{"formula": "WBr2(ads) → WBr(ads) + Br(ads) on the W(110) surface", "xc": "rev-vdW-DF2", "remark": "this method puts whole depositions too far uphill", "reaction energy relative to isolated adsorbed species, without coadsorbate interactions [eV]": 0.02}
{"formula": "the reaction CHNH2* → NH2* + CH* on Si/Ti-terminated C54-TiSi2(131) (axes a < b < c)", "xc": "rev-vdW-DF2", "remark": "not checked against measurements", "reaction energy relative to isolated adsorbed species, without coadsorbate interactions [eV]": -0.69}
{"formula": "the reaction cyclo[CCHCH(O)CHCH]* + O* → cyclo[CCCH(O)CHCH]* + OH* on Ru(10-11)", "xc": "r2SCAN+rVV10//rev-vdW-DF2", "remark": "not checked against measurements", "reaction energy relative to isolated adsorbed species, without coadsorbate interactions [eV]": 0.77}
{"formula": "pristine (100) surface of TiN", "case": "reaction [CH3O]* + Mo(NtBu)2(NMe2)2 → NMe2* + [CH3O]Mo(NtBu)2(NMe2) (Mo(NtBu)2(NMe2)2 = bis(tert-butylimido)bis(dimethylamido)molybdenum) at a full inhibitor layer of trimethoxy(propyl)silane (bound by Si(nPr)(OMe)3 → SiC5H13O2* + CH3O*; 1.7 per nm²), less one molecule per cell,, cell footprint 1.78 nm²", "xc": "rev-vdW-DF2//r2SCAN+rVV10", "remark": "not checked against measurements; the separated products may be too high", "E(separated products) − E(separated reactants) [eV]": 0.37}
{"formula": "GaN(0001) with a mixed termination of 75% Ga–OH and 25% Ga–H2O", "case": "etch step *Ga + *OH + HI(g) → *Ga-I + H2O(g) (HI turning OH into H2O), simulation cell with a 1.05 nm² cross-section parallel to the surface", "xc": "RPBE//r2SCAN+rVV10", "remark": "not checked against measurements; the polar slab has an unscreened field; the surface is metastable, as it has a lower form", "energy of reaction between the separated reactants and the separated products [eV]": -0.28}
{"formula": "elementary step MoO(NH2)Cl3* + H* → MoO(NH2)Cl2* + HCl* on β-Mo2N(001) with mixed Mo/N termination", "xc": "optB88-vdW//rev-vdW-DF2", "remark": "this method puts whole depositions too far uphill", "reaction energy relative to isolated adsorbed species, without coadsorbate interactions [eV]": 1.12}
{"formula": "the reaction cyclo[CH(Si)CHCHCHCH]* → (Cp)* + Si* on Si-terminated TiSi(210) (axes b < c < a)", "xc": "r2SCAN+rVV10//rev-vdW-DF2", "remark": "not checked against measurements", "reaction energy relative to isolated adsorbed species, without coadsorbate interactions [eV]": -0.63}
{"formula": "RhCl3(ads) → RhCl2(ads) + Cl(ads) on the Rh(211) surface", "xc": "rev-vdW-DF2", "remark": "this method puts whole depositions too far uphill", "reaction energy relative to isolated adsorbed species, without coadsorbate interactions [eV]": -0.46}
{"formula": "amorphous Al2O3 with 7.2 OH per nm²", "case": "etch step *Al + *OH + HCl(g) → *Al-Cl + H2O(g) (HCl turning OH into H2O), 1.11 nm² cell", "xc": "RPBE//r2SCAN+rVV10", "remark": "not checked against measurements; one patch of a glass that a learned potential made; the surface is metastable, as it has a lower form", "energy of reaction between the separated reactants and the separated products [eV]": -0.41, "E(adsorbed products) − E(separated reactants) [eV]": -0.27, "reaction energy of the product desorption step [eV]": -0.14}
{"formula": "amorphous HfO2 with 6.7 OH per nm²", "case": "reaction Ru(C6H6)(chd) → Ru(C6H6)* + chd (Ru(C6H6)(chd) = (benzene)(1,3-cyclohexadiene)ruthenium), 1.19 nm² cell", "xc": "rev-vdW-DF2//r2SCAN+rVV10", "remark": "not checked against measurements; one patch of a glass that a learned potential made", "adsorbed-product state energy with respect to the isolated reactants [eV]": 1.33, "E(separated products) − E(separated reactants) [eV]": 1.95, "byproduct desorption energy, E_des [eV]": 0.62}
{"formula": "dissociation of adsorbed SiCl into adsorbed Cl and Si on Cu(111)", "xc": "RPBE//rev-vdW-DF2", "remark": "not checked against measurements", "reaction energy relative to isolated adsorbed species, without coadsorbate interactions [eV]": 0.60}
{"formula": "CHOH* → CH* + OH* reaction on silicon-terminated PtSi(011) (axes b < a < c)", "xc": "r2SCAN+rVV10//rev-vdW-DF2", "remark": "not checked against measurements; the surface itself rearranges", "reaction energy relative to isolated adsorbed species, without coadsorbate interactions [eV]": -1.21}
{"formula": "OH-terminated amorphous SiO2 (4.1 OH nm⁻²)", "case": "reaction O-H* + BuCHCH2 → O-(BuCHCH2·H)* (BuCHCH2 = 1-hexene), cell footprint 1.45 nm²", "xc": "rev-vdW-DF2//r2SCAN+rVV10", "remark": "not checked against measurements; one patch of a glass that a learned potential made; the slab has a lower form", "ΔE_rxn (separated reactants → adsorbed products, surface annealed) [eV]": -1.09}
{"formula": "the reaction CH3C(CH3)N* → CH3C(CH2)N* + H* on Co/Si-terminated CoSi(100)", "xc": "r2SCAN+rVV10//rev-vdW-DF2", "remark": "not checked against measurements; the energy of spin polarization is rev-vdW-DF2's; the slab's lower magnetic state isn't used", "reaction energy relative to isolated adsorbed species, without coadsorbate interactions [eV]": 0.53}
{"formula": "reaction TiH(N(CH3)2)2Cl* + H* → Ti(N(CH3)2)2Cl* + H2* on Al-terminated γ-TiAl(110)", "xc": "RPBE//rev-vdW-DF2", "remark": "this method puts whole depositions too far uphill", "reaction energy relative to isolated adsorbed species, without coadsorbate interactions [eV]": 0.67}
{"formula": "amorphous Si3N4 with 4.3 NH2 and 4.3 NH per 100 Å² of surface", "case": "reaction [C2H3O2]* + Mo(NtBu)2(NMe2)2 → NMe2* + [C2H3O2]Mo(NtBu)2(NMe2) (Mo(NtBu)2(NMe2)2 = bis(tert-butylimido)bis(dimethylamido)molybdenum) at a full inhibitor layer of acetic acid (bound by AcOH + NH2* → C2H3O2* + NH3; 4.3 per nm²), less one molecule per cell,, cell footprint 1.16 nm²", "xc": "HSE06-D3(BJ)//r2SCAN+rVV10", "remark": "not checked against measurements; its edge-sharing tetrahedra may be unusually reactive; one patch of a glass that a learned potential made; the slab has a lower form", "adsorbed-product state energy with respect to the isolated reactants [eV]": -1.07, "E(separated products) − E(separated reactants) [eV]": -0.25}
{"formula": "IrI2(ads) → IrI(ads) + I(ads) on the Ir(111) surface", "xc": "rev-vdW-DF2", "remark": "this method puts whole depositions too far uphill", "reaction energy relative to isolated adsorbed species, without coadsorbate interactions [eV]": -0.09}
{"formula": "a-GeO2", "case": "reaction Ge-O + H2 → Ge-H + H-O of one molecule with one Ge-O bond, attack on Ge bonded to 4 O, cleaving one typical 1.76 Å bond to O that bridges 2 Ge at 126°", "xc": "rev-vdW-DF2 on r2SCAN+rVV10 geometries", "remark": "the same calculation in r2SCAN+rVV10 missed its lab check on reaction energies; a learned potential made the glass; reducing the cations instead may be far more favourable", "overall reaction energy from the free gas molecule and guest-free glass to the product (negative if downhill) [eV]": 0.46}
{"formula": "AlN (10-10) surface, NH2:Al = 1:1 and H:N = 1:1 in the top layer, NH2 on Al and H on N", "case": "reaction N-H* + N-AlMeCl* → (N)2AlCl* + CH4 (later ligand exchange; following N-H* + AlMe2Cl → N-AlMeCl* + CH4; the grafted Al is bonded to one N and one NH2 of the surface), cell cross-section 0.93 nm² parallel to the surface", "xc": "RPBE//r2SCAN+rVV10", "remark": "not checked against measurements", "ΔE_rxn (separated products, best site found) [eV]": -0.22}
{"formula": "AlClI(ads) → AlCl(ads) + I(ads) on Al-terminated Al3Ti(110)", "xc": "rev-vdW-DF2", "remark": "this method puts whole depositions too far uphill", "reaction energy relative to isolated adsorbed species, without coadsorbate interactions [eV]": 0.25}
{"formula": "Mo(110) with 3.6 F per nm² on its terrace", "case": "etch step *MoOF + *F → MoOF2(g) (the Mo is an adatom, and takes F from the terrace), 1.12 nm² cell", "xc": "RPBE//r2SCAN+rVV10", "remark": "not checked against measurements", "reaction energy excluding product desorption [eV]": 0.72, "reaction energy to the most stable adsorbed product state found [eV]": 0.51}
{"formula": "amorphous SiO2 with one OH group to six Si (modelled as Si36O75H6)", "case": "reaction Si-O + H2O → Si-OH + H-O of one molecule with one Si-O bond, mean over 3 typical bonds", "xc": "rev-vdW-DF2 on r2SCAN+rVV10 geometries", "remark": "the same calculation in r2SCAN+rVV10 missed its lab check on reaction energies; the glass is a bond-switching model", "overall reaction energy from the free gas molecule and guest-free glass to the product (negative if downhill) [eV]": 0.17}
{"formula": "reaction Al(C2H5)(acac)* → Al(acac)* + C2H5* on Al/Ni-terminated NiAl(110)", "case": "acac: acetylacetonate", "xc": "optB88-vdW//rev-vdW-DF2", "remark": "this method puts whole depositions too far uphill", "reaction energy relative to isolated adsorbed species, without coadsorbate interactions [eV]": 0.64}
{"formula": "Si40C44H60 model of a-SiC:H at 42 at% H", "case": "reaction Si-H + HF → Si-F + H2 of one molecule with one Si-H bond, one 1.49 Å bond selected for low TS energy, d(Si–H) = 1.49 Å and d(Si–C) = 1.86, 1.90, 1.92 Å at the attacked Si, leaving H bonded to 1 Si", "xc": "r2SCAN on r2SCAN+rVV10 geometries", "remark": "the same calculation in r2SCAN+rVV10 missed its lab check on reaction energies; the glass is a bond-switching model", "energy change on reaction (starting from the free gas and the empty glass, by-product lost to the gas phase, negative if energetically favoured) [eV]": -1.42}